Computed values

Formula; Space group; Case; Functional; Remark; Result
PdBrCl; Cc; superlattice period 1 + 1; B3LYP; -; computed band-gap energy 2.23 eV
SrEuTl4; P-6m2; 1 + 1 superlattice; DFT-LDA; -; total magnetic moment per atom 1.17 μ_B/atom
NiBr2; -; sheet, two layers, parallel, Br over Ni; GGA-PBE; -; ionization potential (IP) 5.89 eV
Nb₂CN; P6̄m2; superlattice period 1 + 1; GGA-PBE; -; average DOS within approximately ±0.4 eV of the Fermi level 0.504 states/eV per atom
CdZnAsI; R3m; -; AM05; -; volume 31.7 Å³/atom
molybdenum(IV) telluride (MoTe₂); -; two-dimensional (2D) nanosheet, untwisted bilayer, Te facing a hollow of the other layer; rev-vdW-DF2; doubtful; CBM depth below vacuum 4.02 eV
ZrAlFe₄; F4̄3m; superlattice period 1 + 1; SCAN; -; "average DOS within approximately ±0.4 eV of the Fermi level 0.632 states/eV per atom; spin polarisation in the vicinity of the Fermi level -7.71 %; maximum local spin moment 1.994 μB"
LaBiTe₂F₂; P3m1; superlattice period 2 + 2; r²SCAN; -; electron effective mass m* 0.61 m_0